r2SCAN run on (001)-oriented CN4Sr4 surface (Pnma, #62), top layer Sr, then Sr and N finished: empty surface states below conduction bottom = 1.37 eV, tensile surface stress averaged over directions = 0.7 N/m
r2SCAN run on (010)-oriented LaN5Si3 surface (P212121, #19), top layer La, then N, Si and N finished: empty surface states below conduction bottom = 1.45 eV, tensile surface stress averaged over directions = -1.6 N/m
r2SCAN run on (10-10)-oriented Mg2N2Sr surface (P-3m1, #164), top layer half a plane of Sr, then MgN finished: empty surface states below conduction bottom = 1.35 eV, tensile surface stress averaged over directions = -0.1 N/m
r2SCAN run on SrLa2Ta2N6 (I4/mmm), (001) surface, ending in half a plane of Sr over 2 N (remark: The ionisation energy lies outside the usual range, so it may be wrong) finished: empty surface states below conduction bottom = 0.23 eV, tensile surface stress averaged over directions = -0.3 N/m